DFT results

| Formula | Symmetry | Case | Functional | Remark | Result |
|---|---|---|---|---|---|
| bare TiN(100) | - | ordered monolayer of the alcohol C18H38O (R-OH → RO* + ½ H2, R = octadecyl), 4.48 molecules per nm², 2 per cell | optB88-vdW on rev-vdW-DF2 geometries | not checked against measurements; noisy by about 0.05 eV | bare-surface work function Φ0 3.19 eV |
| Ge(100) 2×1 with both atoms of every dimer bearing one Cl | - | etch step (*Ge)2(*GeCl)GeCl + Cl2(g) → (*Ge)(*GeCl)GeCl2 + *GeCl (Cl2 breaking the Ge-Ge back bond), 1.28 nm² slab cell | RPBE//r²SCAN+rVV10 | r2SCAN+rVV10 missed its lab check on barriers; a lower path may exist; its electronic state is in doubt | activation barrier relative to the adsorbed state 1.79 eV; transition-state energy vs. reactants at infinite separation 1.91 eV; barrier height for the reverse reaction 2.14 eV; max_(i<j) (Ej − Ei) along the reaction path 1.91 eV |
| Mo | No. 229 | cleavage through a sheet of Te on Mo sites in the (100) plane, 2.52 Te atoms/nm² (1 per 4 primitive surface cells), charge-neutral supercell, cleaved between atomic layers 1.58 Å apart | PBEsol on rescaled r²SCAN geometries | not checked against measurements; may be of another magnetic state | change in unrelaxed cleavage energy per Te atom with respect to the pristine crystal -3.31 eV; ideal cleavage strength (rigid separation, estimated at the opening where the r2SCAN stress peaks) 35.0 GPa; relative shift of the maximum traction from the pure-crystal value, estimated at the opening of maximum traction in r2SCAN -17.0 % |
| C on Ga's site with added H near the interface of Si3N4 on the polar faces of GaN | - | 3.7 Å into the GaN from interface 1, the Ga face, (0001), of GaN against Si3N4 | HSE06 hybrid DFT | one site in one model; the passivant doesn't stay bonded at the defect | net magnetic moment (spin only) in charge state +2 0.00 μB |
| Si(100) 2×1 with both atoms of every dimer bearing one I | - | etch step F(g) → F (on its neighbour Si), with none of the surface's bonds parted (the first reaction of F• near the Si-Si dimer bond of (*Si)2(*SiI)SiI), 1.18 nm² slab cell | rev-vdW-DF2//r²SCAN+rVV10 | r2SCAN+rVV10 missed its lab check on barriers; a barrierless path may exist; a higher saddle may lie on the way; another bond may react more easily; includes the strain of a crowded layer; its electronic state is in doubt; semilocal DFT tends to lower or remove radicals' barriers; the etchant has already bound at the start; the path was followed in a higher electronic state; the saddle covers only part of the step; the saddle may be that of another motion | barrier height for the reverse reaction 0.33 eV |
| GaP | - | Ru substitutional on Ga (Ru_Ga), charge -1, spin 1, about C3v symmetry, nucleus: Ga with 4 P at 2.34 to 2.37 Å, 3.85 Å from the atom with the most spin, mean of 6 alike | DD-PBE0 on HSE06 geometries | the ground state is unsure | atomic spin population (Voronoi partitioning) 0.030 electrons |
| clean (111) surface of platinum | - | O atom (in CO; bonded to C) of the adsorbed product of the step Ni(CO)4 → Ni(CO)3* + CO*, adsorbate coverage of 0.94 per nm² | RPBE ΔSCF on r²SCAN+rVV10 geometries | not checked against measurements; the program warned about the relaxation's electronic state; the product may have lower forms | O 1s binding energy shift relative to O bonded to C in gas-phase Ni(CO)₄ (work function of the adsorbate-free surface added) -4.16 eV |
| Si3H8 adsorbed on Si-terminated NiSi2(111) precovered with 5.2 CH2CHCH2 per nm² | - | 1.15 nm² cell | RPBE//rev-vdW-DF2 | the same calculation in rev-vdW-DF2 missed its lab check on clean surfaces; the surface itself rearranges; the layer has a lower arrangement that the search missed; the search may have missed a lower arrangement of the layer | energy of adsorption (negative = exothermic) 0.28 eV; shift in adsorption energy vs. the clean surface (positive if weaker) -0.01 eV |
| monoclinic ZrO₂ | - | Mg-Ti pair (Mg_Zr–Ti_Zr), charge -1, spin 1/2, about C1 symmetry, nucleus: O with 1 Mg at 2.17 Å and 2 Zr at 2.21 to 2.26 Å, with the most spin | DD-PBE0 on HSE06 geometries | this charge is never the stable one | ¹⁷O isotropic hyperfine coupling constant -40.6 MHz; electron–nuclear dipolar coupling constant T for ¹⁷O (A∥ = A_iso + 2T) -124 MHz; ¹⁷O nuclear quadrupole coupling e²Qq/h -14.6 MHz; atomic spin population (Voronoi partitioning) 0.846 electrons |
| fluorinated monoclinic HfO₂(-111) surface (18.3 F/nm²) | - | Cl atom (bonded to Ta; Cl-Ta 2.26 Å; one of 2 alike) of intact adsorbed TaCl5, adsorbate coverage of 0.76 per nm² | HSE06 ΔSCF on r²SCAN+rVV10 geometries | not checked against measurements; the surface is metastable, as it has a lower form; partly dissociated, with a bond stretched by over 18%; a bond of the surface opens | ΔBE Cl 2p3/2 vs. gaseous TaCl₅ reference averaged over 5 Cl atoms bonded to Ta 0.57 eV |
| reaction Ru(acac)2(CO)* → Ru(acac)(CO)* + acac* on Ru(10-15) | - | acac: acetylacetonate | rev-vdW-DF2 | the barrier may be too low, as DFT didn't follow the whole path | breaking Ru-O bond distance at the TS 2.78 Å; magnitude of the imaginary frequency at the transition state in the rigid-slab approximation 58 cm^-1; q_ads(TS), net Bader charge -1.41 e; zero-point energy correction to the forward activation energy -0.01 eV |
| HfO₂ on SiO₂/Si(001) | - | O atom (bonded to 2 Si at 1.62 to 1.63 Å with an angle of 139°; 2.9 Å from the defect's centre; 0.7 Å into the amorphous SiO2 from the Si/SiO2 interface at the channel's upper face) at a Si dangling bond (backed by two Si and one O) with added SH (charge 0; at the Si/SiO2 interface at the channel's upper face) in a stack | HSE06 hybrid DFT | one small model of the interface | O IAO charge (ground state) -0.92 e |
| isolated Mn adatom on Cu(110) | - | - | transition-state theory on r²SCAN+rVV10 | this method missed its lab check on barriers | rate constant k_hop(25 °C) per path, easiest direction 8.3e+09 s⁻¹; rate constant k_hop(100 °C) per path, easiest direction 2.5e+10 s⁻¹; rate constant k_hop(250 °C) per path, easiest direction 8.7e+10 s⁻¹ |
| β-Ga₂O₃ (C2/m) with substitutional Re_Ga at a concentration of 1.6×10²¹ cm⁻³ (4.17% of Ga sites) | - | periodic neutral impurity centers of C1h symmetry, 6 O in the first coordination shell, pristine r2SCAN lattice vectors, non-SOC calculation | TASK on r²SCAN geometries | not checked against measurements; dopant states pin the Fermi level, so the carrier count is an estimate | Re character at the bottom of the conduction band 22 %; exchange splitting of the conduction band minimum (minority minus majority spin) -0.053 eV |
| amorphous In-Ga oxide (In:Ga = 2:1) | - | In atom (bonded to 5 O; to 4 O without the defect; 3.59 Å from the defect) at an O vacancy holding two H (charge +2; as one H on metal and a hydroxyl; the missing O was bonded to 1 In and 2 Ga; nearest metals Ga at 1.8 Å, Ga at 2.0 Å, In at 2.6 Å, In at 3.3 Å and In at 3.3 Å) | r2SCAN meta-GGA | such values missed their lab check, which had only other elements; a learned potential made the glass; includes a lasting rearrangement of the glass; the sign means little, as η is near 1 | ¹¹⁵In quadrupole coupling C_Q (eQV_zz/h) -248 MHz; quadrupolar asymmetry parameter ηQ 0.93 |
| amorphous InGaZnO₄ with an amorphous SiO₂ overlayer (model #2) | - | Si atom (bonded to 4 O at 1.60 to 1.64 Å; 2.8 Å from the defect's centre; 3.6 Å into the amorphous SiO2 from the interface) at an O vacancy (charge 0; 2.9 Å into the amorphous SiO2 from the interface) in a stack | HSE06 ΔSCF | atoms' shifts narrowly missed their lab check; one small model of the interface; includes a wider rearrangement of the stack; atoms move off their sites; the carrier is trapped on other atoms nearby; the frozen core made Si's shifts 12% too large in test molecules | EB − ⟨EB⟩ for Si 2p (average taken inside the amorphous SiO₂ without the defect) 0.28 eV |